FeSi-type OsSi (P213) by r²SCAN => formation energy -0.4 eV/atom [experimental value: formation enthalpy = -65.2 kJ/mol (298 K)]
MnFe2Si (Fm-3m), Zn substituting for Mn, 25% Zn by PBEsol+DMFT => largest lasting moment of a d shell in the paramagnet 2.458 μB, largest instantaneous moment of a d shell 2.855 μB
hexagonal Ta3CN2 (P-6m2, No. 187), O-on-C substitution, 1 in 8 by OFR2 => density of states within about 0.4 eV of the Fermi level 0.338 states/eV per atom
cubic LaYAg2 (Fm-3m, No. 225) by PET-MAD-S 1.6 (machine-learned potential) => volume 26 Å³/atom
tetragonal ZnTe (zinc telluride) (P42/mnm, No. 136), (100) face, 7.4 Å film by r²SCAN+SOC => electron affinity 4.2 eV [experimental value: ZnTe (F-43m): electron affinity = 3.5 eV (300 K)]
tetragonal Mg3TiNi4 (P4/mmm, No. 123) by r²SCAN => formation energy -0.2 eV/atom
cubic YbPt3 (Pm-3m, No. 221) by r²SCAN => density 18.67 g/cm³
monoclinic Sn4S3SeTe4 (Cm, No. 8) by r²SCAN+SOC => density of states within about 0.4 eV of the Fermi level 0.268 states/eV per atom
Pb3SSe2 (P21/m), (100) surface, 14.8 Å film by PBEsol => computed band gap 0.6 eV
orthorhombic ordered AgCl0.5Br0.5 (Fmm2, No. 42) by HSE06 => lattice constant a 11.77 Å, lattice constant b 12.42 Å, lattice constant c 7.192 Å, density 4.184 g/cm³, mean distance to the nearest neighbour 2.630 Å, shortest distance between two atoms 2.586 Å
RbBi2 (Fd-3m), neutral Rb vacancy, 24-atom cell by PBEsol (remark: doubtful: the k-mesh, or the interpolation on it, may be too coarse) => density of states within about 0.4 eV of the Fermi level 0.303 states/eV per atom
orthorhombic Ta3Pd (100) (Cmmm, No. 65), 3.4 Å film by mBEEF (remark: doubtful: it includes the strain energy of another functional's geometry) => surface energy 2.6 J/m2
rhombohedral Rh4Co (11-20) (R-3m, No. 166), 4.0 Å film by r²SCAN+rVV10 (remark: doubtful: it includes the strain energy of another functional's geometry) => surface energy 2.8 J/m2
rhombohedral Na4CdAs2 (11-20) (R-3m, No. 166), 10.2 Å film by PBEsol => ionization potential 3.6 eV
Sr5Ga5Bi (P-6m2), neutral Sr vacancy (14-fold site), 33-atom cell, from the pure elements by r²SCAN => formation energy 0.5 eV
PtAg7 (Fm-3m), neutral Pt vacancy, 32-atom cell, Pt-rich by r²SCAN+SOC (remark: doubtful: it includes the strain energy of another functional's geometry) => formation energy 1.4 eV
LaAt3, sheet by LDA => electron affinity 4.0 eV
Rh4PdGa5 (P4/mmm), (110) surface, 8.4 Å film by PBEsol => surface energy 1.4 J/m2
Sr6Sn2O (P-3m1) by PBEsol => formation energy -1.0 eV/atom
orthorhombic Pt3Sb2 (010) (Ibam, No. 72), 11.0 Å film by HSE06 => work function 4.8 eV
tetragonal Nb2MoSi2 (P4/mbm, No. 127), Cr-on-Mo substitution, 1 in 6 by PBEsol (remark: doubtful) => net spin moment of the cell 1.136 μB
monoclinic In2GaAl2BAs6 (Cm, No. 8) by r²SCAN => hole mass (harmonic mean over directions) 0.106 m_e, energy of mixing from Ga3Al2BAs6 and In3Al2BAs6 in the Cm structure -12.23 meV/atom
trigonal Y3PtPd2In3 (P31m, No. 157), neutral Y vacancy, 27-atom cell, from the pure elements by PBEsol => formation energy 3.3 eV
tetragonal FrLiMgTe2 (I-4m2, No. 119) by PET-MAD-S 1.6 (machine-learned potential) => lowest optical phonon at the zone centre (negative if imaginary) 38.05 cm⁻¹